First-principles data

| Crystal | Symmetry | System | Method | Remark | Result |
|---|---|---|---|---|---|
| Ge(100)-2×1 with the dangling bond of every dimer atom saturated by one F | - | etch step (*Ge)2(*GeF)GeF + H(g) → (*Ge)2GeHF + *GeF• (H• breaking the Ge-Ge dimer bond), 1.28 nm² supercell | r²SCAN+rVV10 | not checked against measurements | ΔE (separated reactants → product) -1.97 eV |
| zinc oxide | - | N in an interstitial position, charge 0, spin 1/2, about Cs symmetry, nucleus: O with 4 Zn at 1.95 to 1.98 Å, 2.99 Å from the atom with the most spin, mean of 2 alike | DD-PBE0 on HSE06 geometries | - | isotropic ¹⁷O HFCC -5.22 MHz; uniaxial hyperfine constant b of the oxygen-17 nucleus (A∥ = a + 2b) -1.42 MHz; C_Q(¹⁷O) 1.16 MHz; spin density integrated over the atom's Voronoi cell 0.007 electrons |
| monoclinic HfO2 | P21/c | Nb on Hf's site next to Sc on Hf's site, charge +1, spin 1/2, about C1 symmetry, nucleus: Hf with 7 O at 2.03 to 2.23 Å, 2.15 Å from the atom with the most spin | DFT-HSE06 | the isotropic part lacks core polarization | isotropic component of the ¹⁷⁷Hf hyperfine tensor -18.2 MHz; ¹⁷⁷Hf anisotropic hyperfine parameter b (A∥ = a + 2b) -0.72 MHz |
| amorphous In-Zn oxide (In:Zn = 1:5) | - | O atom (bonded to 1 In and 3 Zn; 3.73 Å from the defect) at an O vacancy (charge +2; the missing O was bonded to 2 In and 2 Zn; nearest metals In at 2.2 Å, Zn at 2.2 Å, In at 2.4 Å, Zn at 2.5 Å and Zn at 3.2 Å) | HSE06 on r²SCAN geometries | such values missed their lab check; a learned potential made the glass; the structure isn't a minimum in HSE06 | oxygen-17 quadrupolar coupling C_Q 1.80 MHz |
| AlN (P63mc) with Tl on 2.78% of the Al sites (1.3×10²¹ cm⁻³) | - | periodic array of neutral dopants, at the undoped r2SCAN lattice, no spin-orbit coupling | HSE06 on r²SCAN geometries | not checked against measurements | mean energy of the Tl s level in the conduction band (above the valence band edge) 5.38 eV; bottom of the Tl s level in the conduction band (above the valence band edge) 5.38 eV; top of the Tl s level in the conduction band (above the valence band edge) 5.38 eV; filling of the Tl s level in the conduction band 0.0 %; share on Tl of the Tl s level in the conduction band 38 % |
| gaseous P(NH2)(OtBu)2 | - | name: aminobis(tert-butoxy)phosphine | ωB97M-V without VV10//ωB97X-D3(BJ) | - | total dipole moment 0.55 D |
| α-cristobalite SiO2(101) with 4.9 single silanols per nm² | - | band of the Ge-O stretch of OH bonded to Ge (one mode per cell) at the reacting site before the step Ge-O-H* + HfCl4 → Ge-O-HfCl3* + HCl (earlier: GeCl4 binds at O-H and loses Cl as HCl, then H2O replaces the grafted group's Cl with OH, releasing HCl (three times)), 1.6 nm² cell | DFT-PBEsol | such values missed their lab check in r2SCAN+rVV10 | harmonic vibrational frequency 708 1/cm |
| interstitial Cl in amorphous In-Ga-Zn oxide (In:Ga:Zn = 1:4:1) | - | mean over sites | HSE06 (relaxed in HSE06) | a learned potential made the glass; not checked against measurements; a lower hop is often missed; one hop doesn't show how mobile it is | lowest barrier to a single site-to-site hop of Cl, q = -1 1.46 eV |